Crystal	Symmetry	System	Method	Remark	Result
initially bare TiN(100), then modified (added H: 8.4 per nm²)	-	recoil ejection of TiH from the surface, kick along the outward normal to the group TiH as a whole, which has 4 Ti-N and 1 Ti-H bonds to the surface and whose Ti lies 2.78 Å below the highest atom, 0.71 nm² cell at 0 K, one trajectory after a recoil of 8.8 eV	r2SCAN molecular dynamics	-	E_k of TiH normal to the surface (t = 108.99 fs) 0.76 eV; E_k of TiH normal to the surface (t = 138.99 fs) 0.57 eV; E_k of TiH normal to the surface (t = 174.99 fs) 0.42 eV; E_k of TiH normal to the surface (t = 216.99 fs) 0.32 eV
theta-Al₂O₃	C2/m	Hf–F complex (Hf_Al–F_O), energetically preferred configuration in each charge state	r²SCAN	not checked against measurements	charge-state -2 relaxation volume, Fermi level pinned to the valence band edge 17.5 Å3; V_rel (q = -2, E_F = CBM) 3.1 Å3; dE_f/dε_∥ ((001) biaxial strain, tension positive, charge state -2, E_F = E_VBM) -303 meV/%; strain derivative of the defect formation energy under uniaxial tension along [100], charge state -2, Fermi level at the VBM -127 meV/%
Ge(111):Cl with one Cl on every top-layer Ge atom, plus 3.2 adsorbed Cl per nm²	-	lateral cell area of 1.25 nm²	r2SCAN+rVV10	a rebuilt layer, which a real surface needn't reach	Q_Bader (mean, before modification) of surface Ge that ends up bonded to 1 added Cl -0.01 e; final-state mean Bader charge of surface germanium bonded to 1 added Cl 0.38 e; average initial length of the Ge–Ge back bonds left unbroken by the modification, for surface Ge atoms that bond to 1 added Cl 2.450 Å; d_bb(Ge–Ge), mean over intact back bonds, after modification, surface Ge bonded to 1 added Cl 2.429 Å
Si2N2O on Si(001)	-	O vacancy (charge 0; 0.1 Å into the Si from the interface; nearest its centre are Si at 1.4 Å, Si at 1.4 Å and O at 2.6 Å) in a stack	PBEsol on HSE06 geometries	atoms' shifts narrowly missed their lab check; one small model of the interface	initial-state Si 2p core-level shift (CLS) in binding energy due to the defect for a single atom at 1.4 Å from its centre (lower in value of 2 inequivalent sites there) -0.16 eV; defect-induced initial-state Si 2p binding-energy shift for one atom 1.4 Å from the defect center (higher-valued of 2 site types at that distance) -0.01 eV; initial-state contribution to the defect-induced O 1s binding-energy shift ΔE_B, averaged over 3 atoms 2.6 Å from the defect center (algebraically lower of 2 distinct shifts at that distance) -0.06 eV; defect-induced initial-state O 1s binding-energy shift for one atom 2.6 Å from the defect center (higher-valued of 2 site types at that distance) 0.02 eV; defect-induced Si 2p XPS binding energy shift in the initial-state approximation, averaged over 2 atoms located 3.1 Å from the center of the defect 0.16 eV; initial-state contribution to the defect-induced Si 2p binding-energy shift of an atom 3.3 Å from the defect's center 0.02 eV